MS0 predicts that the (110) surface plane of monoclinic Tl2WCl4Br2 (space group C2/m) (11.4 Å film) has a density of electronic states g(E) within roughly 0.2 eV on either side of the Fermi level of 1.173 states/eV per atom.

r2SCAN+D3(BJ)-ATM gives tetragonal SrRuZnP (space group P4/nmm) a density of electronic states g(E) within roughly 0.2 eV on either side of the Fermi level of 0.409 states/eV per atom.

r2SCAN predicts that the (100) surface plane of tetragonal V8Mo (space group I4/mmm) (4.5 Å film) has a density of electronic states g(E) within roughly 0.2 eV on either side of the Fermi level of 0.888 states/eV per atom.

r2SCAN+D3(BJ) predicts that the (10-10) surface plane of trigonal Au3CuIn2Sn6 (space group P-3m1) (7.6 Å film) has a density of electronic states g(E) within roughly 0.2 eV on either side of the Fermi level of 0.320 states/eV per atom.

r2SCAN gives the (11-20) surface plane of rhombohedral CaLa2Ir (space group R-3m) (6.2 Å film) a density of electronic states g(E) within roughly 0.2 eV on either side of the Fermi level of 1.109 states/eV per atom.

HISS+SOC predicts that PtB (space group P-3m1) has a density of electronic states g(E) within roughly 0.2 eV on either side of the Fermi level of 0.061 states/eV per atom.

r2SCAN predicts that the (101) surface of Zr5GaSn2 (space group I4/mcm) (12.2 Å film) has a density of electronic states g(E) within roughly 0.2 eV on either side of the Fermi level of 0.907 states/eV per atom.

MS1 predicts that the (010) surface plane of monoclinic GaAlAsSb (space group Cm) (10.6 Å film) (remark: doubtful) has a density of electronic states g(E) within roughly 0.2 eV on either side of the Fermi level of 0.330 states/eV per atom.